Relaxed structures from a DFT study of interstitial O near the interface of amorphous HfO2 on amorphous Al2O3

They can include metastable forms and reference structures, such as a clean host or a free molecule. Learned potentials proposed many of the starting structures, and made any amorphous part.

A periodic cell (Al52Hf40O159, charge +1, net moment 1 μB), relaxed in r2SCAN:
251
Lattice="11 0 0 0 11 0 0 0 23.3476" pbc="T T T"
Al 3.318 7.161 0.015
O 0.766 4.515 0.151
Hf 0.063 6.553 0.24
Hf 1.207 9.496 0.338
Hf 4.702 2.298 0.441
O 2.435 0.163 0.547
O 9.684 3.082 0.514
O 3.765 5.453 0.53
O 7.128 7.257 0.634
Hf 8.182 1.847 0.813
Hf 4.524 9.99 0.969
O 10.072 8.234 1.15
Hf 8.08 8.939 1.087
O 1.76 7.601 1.166
O 4.431 7.829 1.326
O 8.606 10.985 1.486
O 7.493 4.972 1.583
O 0.995 1.929 1.682
Hf 5.372 5.82 1.836
O 6.327 9.827 1.79
O 4.417 1.161 2.02
O 5.077 3.761 1.957
O 10.205 5.65 2.023
Hf 0.079 3.763 2.141
O 0.91 9.842 2.363
O 7.082 1.771 2.642
O 3.468 9.935 2.672
Hf 2.352 0.712 2.756
O 1.667 4.389 3.022
Hf 2.908 7.997 3.062
Hf 10.683 8.307 3.14
O 8.449 9.024 3.168
Hf 8.445 5.263 3.319
O 3.925 6.282 3.325
Hf 7.394 10.885 3.352
O 9.548 3.479 3.53
O 6.606 6.456 3.497
Hf 5.281 2.625 3.654
O 1.201 7.153 3.686
O 3.472 1.822 4.142
O 9.419 6.959 4.191
O 7.089 3.981 4.347
O 1.253 0.847 4.449
O 8.956 0.555 4.499
O 4.5 4.216 4.601
Hf 2.593 5.16 4.573
Hf 7.454 7.936 4.729
O 6.339 9.751 4.703
Hf 8.379 2.513 5.042
O 3.192 8.499 4.978
O 10.769 9.148 4.965
O 6.434 1.578 5.177
Hf 10.75 0.095 5.471
O 1.883 3.522 5.563
Hf 5.716 5.551 5.604
O 7.741 6.064 5.772
O 5.738 7.581 5.848
O 1.305 6.061 6.023
Hf 4.635 9.287 5.992
O 4.162 0.267 6.097
Hf 2.61 1.638 6.083
O 10.038 5.094 6.144
Hf 10.481 7.191 6.095
O 10.284 2.086 6.18
O 8.563 8.625 6.226
O 3.804 5.834 6.442
O 1.421 0.021 6.839
O 8.091 3.174 6.91
O 4.313 2.816 7.001
Hf 0.625 4.14 7.011
Hf 5.648 1.245 7.17
O 0.878 8.222 7.297
O 9.909 10.62 7.41
O 7.724 0.812 7.524
O 6.248 5.028 7.52
Hf 8.398 5.112 7.489
Hf 2.541 6.955 7.555
Hf 7.929 9.829 7.618
O 5.876 10.11 7.688
O 1.599 2.442 7.841
O 3.684 8.692 7.815
O 9.553 6.941 7.876
Hf 9.424 1.804 8.066
Hf 0.664 9.95 8.342
O 10.055 3.817 8.422
O 1.488 5.368 8.395
Hf 4.836 4.05 8.579
O 3.865 0.779 8.701
O 5.973 2.39 8.902
O 4.002 6.018 9.253
O 0.006 0.825 9.364
O 8.463 9.288 9.418
Hf 4.316 9.897 9.383
Hf 2.213 1.674 9.619
O 8.339 5.491 9.554
O 3.158 3.567 9.685
O 1.999 7.418 9.827
O 2.128 10.331 9.787
Hf 9.391 7.318 9.885
O 0.032 8.617 9.942
O 8.848 2.18 9.982
O 5.898 8.444 9.978
Hf 2.142 5.248 10.297
Hf 9.554 4.053 10.514
O 5.834 10.935 10.459
O 0.773 3.803 10.555
O 5.601 4.036 10.759
Hf 4.731 7.065 10.837
Hf 5.587 1.909 10.851
O 10.496 6.03 11.011
O 3.66 8.781 11.102
Hf 7.28 9.636 11.101
Hf 10.17 0.899 11.272
O 3.709 1.554 11.258
Hf 1.513 9.007 11.379
O 8.395 7.887 11.539
O 1.281 1.48 11.594
O 8.231 0.314 11.777
O 3.361 5.899 11.923
O 10.156 2.721 12.121
O 8.243 4.379 12.054
Al 6.52 4.687 12.081
O 6.222 6.452 12.056
O 10.957 10.208 12.06
Al 0.855 3.209 12.235
O 1.605 7.243 12.529
Al 2.726 1.251 12.737
O 6.436 2.106 12.685
Al 10.563 6.213 12.785
Al 7.489 7.332 13.016
O 6.821 9.098 13.016
O 0.583 4.8 13.111
O 0.357 7.791 13.133
O 2.133 10.396 13.159
Al 8.106 1.343 13.34
O 2.247 2.973 13.344
O 8.949 6.27 13.584
Al 2.98 6.509 13.626
O 4.213 0.656 13.655
O 9.796 0.731 13.704
O 6.56 4.536 13.871
Al 0.305 10.673 13.859
Al 8.333 4.514 14.02
O 3.628 8.181 13.983
Al 5.599 1.561 14.189
O 8.617 2.793 14.325
Al 3.583 10.003 14.261
O 6.993 0.491 14.518
O 4.457 5.867 14.496
Al 1.511 4.104 14.681
Al 6.837 9.732 14.685
O 0.897 1.203 14.817
O 6.762 7.312 14.77
Al 10.222 2.11 14.917
O 2.022 5.833 15.03
Al 4.944 7.562 15.062
Al 5.407 4.581 15.175
O 10.816 9.674 15.235
O 10.826 3.804 15.344
O 5.188 9.517 15.325
O 5.213 2.784 15.424
O 8.23 9.189 15.627
O 8.413 5.176 15.822
O 3.054 10.786 15.772
Al 8.204 7.315 15.92
Al 2.19 1.333 16.028
O 2.391 3.188 15.977
O 9.976 7.07 16.191
O 9.698 1.216 16.352
Al 10.237 5.175 16.439
Al 9.343 10.417 16.367
Al 0.059 8.447 16.492
O 4.316 7.343 16.699
Al 2.292 6.255 16.79
O 5.862 4.886 16.904
Al 4.34 10.297 17.011
O 1.631 7.916 17.135
Al 5.521 2.376 17.192
O 0.739 5.496 17.321
O 5.313 0.706 17.366
O 7.261 2.841 17.384
Al 7.642 4.653 17.362
O 7.36 7.173 17.505
Al 8.546 1.661 17.583
O 10.346 9.667 17.646
O 8.029 10.987 17.611
O 2.499 1.541 17.735
Al 2.545 3.38 17.77
Al 5.616 7.623 17.844
O 3.204 5.166 17.878
O 9.604 4.381 17.952
O 5.522 9.336 18.046
O 2.957 10.066 18.201
O 4.414 3.159 18.424
Al 4.904 4.975 18.467
Al 2.122 8.647 18.68
Al 6.867 10.274 18.694
O 1.18 3.538 18.939
Al 0.18 5.043 19.015
O 7.635 5.133 19.094
Al 2.692 0.505 19.249
O 9.156 2.063 19.157
O 5.32 6.575 19.193
Al 10.702 10.368 19.24
Al 8.021 6.987 19.286
O 0.862 0.634 19.544
O 9.741 6.894 19.509
O 7.65 8.878 19.511
Al 8.841 3.851 19.61
O 0.7 8.99 19.684
O 1.139 6.262 19.94
O 3.08 7.921 19.938
O 6.718 0.445 20.101
Al 1.003 2.305 20.197
O 2.757 1.991 20.288
O 5.371 4.434 20.278
Al 3.986 3.208 20.392
O 9.464 10.783 20.401
Al 8.283 1.286 20.547
Al 0.023 7.558 20.457
O 3.796 10.651 20.535
O 10.297 4.243 20.551
Al 2.706 6.314 20.774
O 7.865 3.055 20.89
Al 5.735 6.096 20.992
O 7.276 6.994 21.016
O 2.996 4.536 21.118
Al 3.992 8.899 21.139
Al 7.257 8.736 21.219
Al 5.295 0.32 21.262
O 5.081 2.249 21.428
O 5.672 9.388 21.561
Al 6.397 3.498 21.652
O 4.335 6.974 21.723
O 0.489 2.413 21.912
Al 9.56 10.632 22.145
O 0.085 8.094 22.17
O 8.492 1.014 22.324
Al 10.392 3.873 22.351
O 6.396 5.107 22.425
O 1.948 6.351 22.42
O 8.405 9.313 22.445
O 9.456 5.546 22.725
O 3.123 8.973 22.777
Al 2.518 4.568 22.896
O 0.096 10.961 22.9
O 5.177 0.407 23.043
O 2.834 2.804 23.232
Al 1.358 1.551 23.285
O 6.634 2.732 23.311
Al 7.79 5.738 23.327

A periodic cell (Al52Hf40O159), relaxed in r2SCAN:
251
Lattice="11 0 0 0 11 0 0 0 23.3476" pbc="T T T"
Al 3.321 7.165 0.005
O 0.763 4.52 0.154
Hf 0.061 6.561 0.243
Hf 1.202 9.507 0.34
Hf 4.7 2.304 0.441
O 2.424 0.175 0.531
O 9.676 3.086 0.518
O 3.769 5.456 0.522
O 7.135 7.252 0.644
Hf 8.173 1.851 0.803
Hf 4.533 9.991 0.961
Hf 8.081 8.942 1.08
O 1.759 7.609 1.159
O 10.074 8.24 1.155
O 4.437 7.83 1.314
O 8.609 10.989 1.472
O 7.49 4.965 1.592
O 0.997 1.942 1.684
Hf 5.367 5.825 1.847
O 6.332 9.828 1.792
O 4.41 1.162 2.011
O 5.073 3.765 1.958
O 10.197 5.65 2.021
Hf 0.085 3.776 2.156
O 0.903 9.858 2.359
O 7.065 1.767 2.616
O 3.456 9.941 2.641
Hf 2.359 0.726 2.756
O 1.657 4.41 3.05
Hf 2.908 8.002 3.052
Hf 10.681 8.327 3.156
O 8.462 9.032 3.165
Hf 8.448 5.265 3.329
O 3.919 6.287 3.313
Hf 7.411 10.898 3.358
O 6.614 6.46 3.5
O 9.562 3.49 3.552
Hf 5.292 2.638 3.663
O 1.202 7.171 3.689
O 3.483 1.839 4.138
O 9.437 6.959 4.198
O 1.266 0.867 4.448
O 7.104 3.978 4.353
O 8.974 0.574 4.495
O 4.52 4.239 4.604
Hf 2.607 5.178 4.606
Hf 7.475 7.936 4.733
O 6.371 9.757 4.709
O 3.216 8.537 4.939
O 10.786 9.16 4.981
Hf 8.396 2.523 5.074
O 6.461 1.577 5.165
Hf 10.772 0.112 5.487
O 1.91 3.528 5.579
Hf 5.733 5.561 5.631
O 7.761 6.062 5.779
O 5.764 7.592 5.851
O 1.319 6.065 6.047
Hf 4.645 9.291 5.994
O 4.181 0.271 6.062
Hf 2.632 1.634 6.1
Hf 10.503 7.192 6.122
O 10.29 2.095 6.213
O 10.049 5.106 6.178
O 8.592 8.615 6.225
O 3.818 5.881 6.439
O 1.415 0.027 6.835
O 8.107 3.193 6.934
O 4.354 2.834 6.979
Hf 0.64 4.138 7.022
Hf 5.662 1.247 7.173
O 0.907 8.206 7.333
O 9.904 10.628 7.406
O 7.74 0.831 7.522
O 6.287 5.035 7.529
Hf 8.419 5.123 7.531
Hf 2.57 6.958 7.645
Hf 7.933 9.839 7.589
O 5.889 10.125 7.657
O 1.605 2.439 7.842
O 3.704 8.71 7.811
O 9.558 6.949 7.911
Hf 9.428 1.815 8.112
O 1.515 5.34 8.403
Hf 0.633 9.941 8.362
O 10.078 3.82 8.457
O 3.864 0.816 8.623
Hf 4.895 4.027 8.592
O 6.011 2.363 8.908
O 4.121 5.888 9.244
O 10.962 0.816 9.389
O 8.423 9.261 9.381
Hf 4.293 9.962 9.373
Hf 2.213 1.672 9.612
O 8.393 5.468 9.617
O 3.235 3.507 9.704
O 2.131 10.372 9.709
O 2.317 7.326 9.929
Hf 9.429 7.346 9.916
O 0.015 8.675 9.933
O 8.858 2.222 10.043
O 5.794 8.461 9.96
Hf 2.206 5.209 10.283
O 5.882 10.978 10.347
O 0.832 3.703 10.521
Hf 9.625 4.056 10.562
O 5.735 3.99 10.788
Hf 4.484 7.169 10.79
Hf 5.614 1.915 10.872
O 10.669 6.025 10.918
Hf 7.221 9.617 11.03
O 3.735 1.476 11.235
O 3.675 9.025 11.203
Hf 10.19 0.842 11.325
Hf 1.574 8.963 11.332
O 8.264 7.84 11.491
O 1.303 1.403 11.588
O 8.249 0.248 11.759
O 3.303 5.875 11.966
O 6.045 6.514 12.038
Al 6.557 4.817 12.064
O 10.985 10.11 12.103
O 10.209 2.712 12.166
Al 0.941 3.12 12.209
O 8.351 4.614 12.221
Al 0.084 6.283 12.617
Al 2.765 1.166 12.724
O 6.469 2.01 12.706
O 1.386 7.454 12.699
O 0.817 4.754 13.004
Al 7.248 7.465 12.964
O 6.702 9.187 12.973
O 2.123 10.423 13.217
Al 8.079 1.203 13.355
O 2.285 2.847 13.374
O 4.253 0.594 13.636
Al 2.835 6.563 13.589
O 9.961 7.151 13.606
O 9.803 0.675 13.682
O 6.494 4.52 13.852
O 8.624 6.724 13.944
Al 0.323 10.622 13.887
O 3.555 8.186 13.997
Al 8.25 4.372 14.066
Al 5.61 1.504 14.203
O 8.56 2.678 14.319
Al 3.561 10.006 14.286
O 4.345 5.834 14.515
O 6.974 0.413 14.572
Al 1.534 4.088 14.654
Al 6.743 9.644 14.715
O 6.558 7.441 14.779
O 0.845 1.182 14.867
Al 10.209 2.078 14.884
O 1.943 5.846 15.038
Al 4.794 7.519 15.088
O 10.801 3.815 15.237
Al 5.316 4.545 15.152
O 10.814 9.616 15.248
O 5.195 2.728 15.436
O 5.091 9.528 15.381
O 8.2 9.177 15.61
O 8.404 5.06 15.771
Al 8.179 7.317 15.791
O 3.044 10.843 15.783
Al 2.153 1.353 16.038
O 2.369 3.201 15.988
O 9.668 1.204 16.333
O 9.901 7.023 16.314
Al 10.232 5.158 16.418
Al 9.303 10.402 16.357
Al 10.993 8.401 16.524
O 4.197 7.304 16.731
Al 2.286 6.255 16.795
O 5.816 4.867 16.876
Al 4.303 10.298 17.016
Al 5.505 2.346 17.214
O 1.573 7.893 17.163
Al 7.603 4.664 17.333
O 0.738 5.447 17.313
O 7.236 2.838 17.389
O 7.318 7.119 17.423
O 5.322 0.669 17.475
Al 8.526 1.657 17.566
O 7.992 10.99 17.59
O 2.481 1.554 17.745
O 10.302 9.665 17.65
Al 2.512 3.391 17.782
Al 5.58 7.589 17.802
O 9.591 4.372 17.938
O 3.178 5.151 17.907
O 5.467 9.294 18.027
O 2.913 10.067 18.197
O 4.402 3.145 18.434
Al 4.887 4.958 18.465
Al 6.78 10.306 18.64
Al 2.089 8.642 18.681
O 1.153 3.528 18.956
Al 0.154 5.033 19.006
O 9.144 2.05 19.141
O 7.611 5.132 19.067
O 5.306 6.563 19.171
Al 7.993 7.001 19.227
Al 10.674 10.364 19.235
Al 2.669 0.505 19.25
O 7.602 8.892 19.447
O 0.838 0.628 19.548
O 9.707 6.904 19.501
Al 8.814 3.844 19.586
O 0.67 8.988 19.688
O 1.106 6.253 19.943
O 3.054 7.918 19.936
O 6.695 0.438 20.095
Al 0.982 2.295 20.205
O 2.736 1.984 20.3
O 5.349 4.436 20.281
Al 3.965 3.204 20.395
O 9.438 10.774 20.398
Al 8.261 1.277 20.528
O 10.26 4.237 20.548
Al 10.99 7.552 20.454
O 3.783 10.648 20.526
Al 2.683 6.311 20.764
O 7.829 3.043 20.854
Al 5.734 6.105 20.974
O 7.261 7.015 20.971
O 2.974 4.534 21.115
Al 3.982 8.893 21.129
Al 7.248 8.757 21.168
Al 5.28 0.319 21.257
O 5.063 2.251 21.428
O 5.661 9.39 21.55
Al 6.382 3.504 21.64
O 4.329 6.975 21.709
O 0.477 2.419 21.919
Al 9.541 10.634 22.143
O 0.066 8.085 22.167
O 8.479 1.024 22.311
Al 10.38 3.882 22.353
O 6.413 5.119 22.403
O 1.945 6.356 22.417
O 8.382 9.315 22.429
O 9.452 5.549 22.728
O 3.121 8.977 22.771
Al 2.513 4.575 22.895
O 0.079 10.957 22.894
O 5.181 0.412 23.038
O 2.831 2.813 23.234
Al 1.355 1.565 23.287
O 6.627 2.746 23.299
Al 7.79 5.731 23.339

A periodic cell (Al52Hf40O159, charge -1, net moment 1 μB), relaxed in r2SCAN:
251
Lattice="11 0 0 0 11 0 0 0 23.3476" pbc="T T T"
Al 3.311 7.183 0.033
O 0.764 4.542 0.141
Hf 0.05 6.587 0.247
Hf 1.217 9.525 0.332
Hf 4.715 2.325 0.449
O 2.444 0.193 0.532
O 9.684 3.108 0.497
O 3.759 5.475 0.536
O 7.1 7.307 0.641
Hf 8.202 1.843 0.797
Hf 4.514 10.011 0.985
Hf 8.063 8.994 1.095
O 1.75 7.633 1.175
O 10.024 8.234 1.154
O 4.426 7.846 1.34
O 8.599 10.996 1.49
O 7.484 5.017 1.558
O 0.994 1.955 1.662
Hf 5.367 5.854 1.846
O 6.298 9.855 1.85
O 5.08 3.784 1.949
O 4.41 1.17 2.016
O 10.195 5.65 1.999
Hf 0.078 3.786 2.131
O 0.849 9.902 2.331
O 7.057 1.781 2.591
Hf 2.339 0.741 2.749
O 3.412 9.942 2.655
O 1.651 4.444 3.014
Hf 2.874 8.004 3.093
Hf 10.632 8.405 3.151
O 8.412 9.057 3.184
Hf 8.434 5.27 3.287
O 3.891 6.289 3.325
Hf 7.338 10.921 3.415
O 9.537 3.476 3.484
O 6.593 6.468 3.493
Hf 5.28 2.628 3.645
O 1.129 7.235 3.697
O 3.457 1.845 4.115
O 9.378 6.965 4.155
O 7.087 3.993 4.316
O 1.24 0.852 4.434
O 8.957 0.589 4.453
O 4.501 4.218 4.609
Hf 2.602 5.132 4.603
Hf 7.434 7.934 4.739
O 6.422 9.772 4.865
Hf 8.369 2.533 5.015
O 3.163 8.524 4.985
O 10.71 9.197 4.976
O 6.442 1.545 5.08
Hf 10.721 0.144 5.474
O 1.887 3.469 5.511
Hf 5.675 5.545 5.655
O 7.691 6.07 5.809
O 5.711 7.583 5.847
O 4.187 0.221 5.962
O 9.975 5.033 6.041
O 1.254 6.007 6.012
Hf 10.445 7.123 6.044
Hf 2.623 1.586 6.081
Hf 4.563 9.233 6.123
O 10.244 2.114 6.181
O 8.584 8.522 6.252
O 3.767 5.891 6.411
O 1.368 10.993 6.806
O 8.033 3.165 6.872
Hf 0.575 4.053 6.926
O 4.293 2.792 6.976
Hf 5.568 1.182 7.201
O 0.839 8.171 7.275
O 9.818 10.623 7.382
O 7.63 0.807 7.458
O 6.192 4.933 7.526
Hf 8.363 5.08 7.465
Hf 7.844 9.817 7.519
Hf 2.456 6.9 7.62
O 5.801 10.085 7.75
O 1.578 2.391 7.768
O 9.628 6.818 7.857
O 3.635 8.633 7.917
Hf 9.289 1.826 8.099
O 1.663 5.1 8.282
Hf 0.563 9.889 8.277
O 3.718 0.64 8.421
O 10.055 3.83 8.377
Hf 4.806 3.94 8.639
O 5.766 2.233 9
O 10.919 0.838 9.325
O 4.093 5.856 9.33
O 8.243 9.163 9.294
Hf 2.168 1.514 9.491
O 8.233 5.516 9.505
Hf 4.247 9.965 9.533
O 8.431 2.467 9.739
O 1.845 7.126 9.73
O 1.998 10.239 9.707
O 3.142 3.355 9.801
Hf 9.292 7.323 9.829
O 10.774 8.873 9.962
O 5.763 8.465 10.109
Hf 2.14 5.125 10.245
Hf 9.445 4.049 10.43
O 5.922 10.965 10.469
O 0.619 3.9 10.63
O 5.59 3.954 10.864
Hf 4.662 7.004 10.883
O 3.646 0.968 10.957
O 10.386 6.139 10.994
Hf 5.492 1.871 11.067
O 3.499 8.705 11.103
Hf 7.284 9.636 11.112
Hf 1.465 8.536 11.186
Hf 10.565 0.36 11.288
O 1.314 1.503 11.501
O 8.3 7.865 11.497
O 8.592 0.126 11.647
O 9.964 2.432 11.777
O 3.174 5.897 11.926
O 8.291 4.469 12.088
Al 6.545 4.655 12.128
O 6.172 6.406 12.106
Al 0.622 3.107 12.222
O 0.389 9.901 12.326
O 6.928 2.04 12.535
Al 2.863 1.368 12.61
Al 8.648 1.698 12.842
Al 10.631 6.213 12.751
O 1.11 7.232 12.77
O 4.537 1.862 13.038
Al 7.468 7.345 13.022
O 6.823 9.104 13.053
O 0.246 4.624 13.193
O 1.995 2.901 13.369
O 2.452 10.847 13.396
O 10.241 0.905 13.52
O 9.007 6.394 13.59
Al 2.736 6.504 13.588
O 6.612 4.378 13.923
O 3.543 8.059 13.927
Al 8.435 4.582 14.02
Al 5.935 1.836 14.098
Al 0.622 10.615 14.1
O 8.893 2.872 14.207
O 4.388 5.745 14.442
Al 3.123 9.712 14.593
O 6.848 0.489 14.679
Al 1.478 4.058 14.719
Al 6.696 9.775 14.712
O 9.975 10.115 14.723
O 6.745 7.177 14.752
O 1.942 5.791 15.049
Al 4.899 7.435 14.983
Al 10.344 2.103 15.057
O 1.386 9.289 15.109
Al 5.399 4.55 15.211
O 0.886 1.106 15.259
O 5.07 9.336 15.352
O 5.34 2.76 15.551
O 10.921 3.753 15.568
O 3.488 0.116 15.721
O 8.51 5.215 15.823
O 7.972 9.152 15.814
Al 8.243 7.333 15.889
O 2.526 3.26 15.989
Al 2.376 1.434 16.066
O 10.084 7.203 16.098
O 9.481 1.268 16.298
Al 0.333 8.514 16.34
Al 9.133 10.463 16.328
Al 10.316 5.237 16.47
O 4.283 7.188 16.652
Al 2.393 6.243 16.819
O 5.886 4.948 16.926
Al 4.474 10.337 17.01
Al 5.61 2.332 17.285
O 1.71 7.841 17.255
Al 7.668 4.813 17.404
O 0.803 5.515 17.371
O 10.49 9.79 17.36
O 7.303 2.933 17.51
O 7.413 7.045 17.496
O 5.513 0.642 17.672
Al 8.546 1.712 17.655
O 8.113 0.009 17.784
O 2.644 1.607 17.776
Al 2.592 3.425 17.801
Al 5.631 7.541 17.755
O 9.619 4.524 18.012
O 3.238 5.159 17.983
O 5.538 9.248 17.984
O 2.997 10.101 18.12
O 4.492 3.158 18.473
Al 4.959 4.964 18.511
Al 2.169 8.691 18.689
Al 6.762 10.349 18.677
O 1.196 3.537 18.953
Al 0.216 5.05 19.038
Al 10.7 10.405 19.07
Al 2.737 0.524 19.228
O 9.246 2.116 19.192
O 7.624 5.173 19.182
O 5.35 6.598 19.193
Al 7.988 7.039 19.329
O 0.888 0.646 19.454
O 7.554 8.902 19.5
Al 8.843 3.9 19.633
O 9.69 7.037 19.574
O 0.683 9.04 19.594
O 1.108 6.299 19.981
O 3.067 7.961 19.978
O 6.747 0.442 20.181
Al 1.006 2.283 20.181
O 2.759 1.981 20.328
O 5.354 4.464 20.322
O 9.514 10.775 20.336
Al 3.977 3.222 20.418
Al 0.025 7.641 20.45
Al 8.325 1.292 20.542
O 3.832 10.651 20.508
O 10.298 4.298 20.571
Al 2.69 6.338 20.785
O 7.86 3.054 20.878
Al 5.74 6.126 21.008
O 2.975 4.556 21.126
O 7.265 7.042 21.078
Al 7.247 8.792 21.221
Al 4.008 8.907 21.166
Al 5.306 0.342 21.289
O 5.077 2.269 21.448
O 5.665 9.41 21.628
Al 6.405 3.515 21.655
O 4.332 6.992 21.734
O 0.493 2.434 21.894
Al 9.615 10.615 22.081
O 0.117 8.176 22.174
O 8.575 1.021 22.305
Al 10.399 3.902 22.348
O 6.401 5.123 22.431
O 1.945 6.384 22.434
O 8.415 9.348 22.438
O 9.452 5.599 22.724
O 3.13 8.996 22.79
Al 2.514 4.593 22.903
O 0.128 10.99 22.866
O 5.183 0.428 23.064
O 2.842 2.831 23.237
Al 1.365 1.573 23.267
O 6.653 2.732 23.299
Al 7.779 5.807 23.307
